First-principles data

Within r2SCAN meta-GGA, In2GaAlP4 [P-4m2, #115] (+1% biaxial strain in the (001) plane, other dimensions held) is found to have a hole conductivity effective mass (directional harmonic mean) of 0.237 mₑ, an energy difference ΔE with respect to the unstrained lattice of 2.339 meV/atom and an average in-plane stress (tensile positive) of 1.666 GPa.